Calculated properties

With rev-vdW-DF2, we obtain for COOH coadsorbed with EtCp on Mo(110) (EtCp preadsorbed at 2.3 nm⁻²) (simulation cell of 1.75 nm² in the surface plane) a sum of net atomic Bader charges over the adsorbate of -0.97 e, a work function shift upon adsorption of 0.10 eV and a highest harmonic vibrational frequency of the adsorbate of 3565 cm-1. With rev-vdW-DF2, we obtain for SiH2I adsorbed at Co/Si-terminated CoSi(100) with 0.6 nm⁻² of pre-adsorbed iPr-dad (1.56 nm² cell, iPr-dad: 1,4-diisopropyl-1,4-diazabutadiene) a sum of net atomic Bader charges over the adsorbate of -0.05 e, a work function shift upon adsorption of 0.08 eV and a highest harmonic vibrational frequency of the adsorbate of 2118 cm-1.